Simulation summary

We ran r2SCAN+rVV10 on tetragonal Ag7 Al1 in P4/mmm, No. 123 (remark: doubtful) and found that its density of states within about 0.4 eV of the Fermi energy is 0.282 states/eV per atom. We ran HSE on a neutral carbon interstitial defect in NbO-type molybdenum mononitride (24-atom cell) and found that its density of states within about 0.4 eV of the Fermi energy is 0.281 states/eV per atom. We ran HISS on a neutral tellurium-site vacancy (site 2 of 2) in a sheet of Pt3 Se4 Te2 (27-atom cell) and found that its calculated largest gap near E_F is 0.401 eV and its calculated occupied-unoccupied gap is 0.401 eV. When tetragonal As6 Ca4 Cu8 Ge1 Si1 in I-42m, No. 121 is calculated with r²SCAN, the D_calc is 5.866 g/cm^3, the average nearest-neighbor distance is 2.558 Å, the a-axis length is 5.776 Å, the unit-cell parameter c is 20.69 Å, the mean Ge–neighbor distance (4 nearest neighbors) is 2.521 Å and the mean Si–neighbor distance (4 nearest neighbors) is 2.415 Å.